[r2SCAN on HSE06 geometries] zinc-blende gallium arsenide, Ti dopant on a Ga site (Ti_Ga), charge -1, spin 1, about Td symmetry: net spin on all the As atoms = 0.16 electrons, net spin on all the Ga atoms = 0.20 electrons, net spin on all the Ti atoms = 1.64 electrons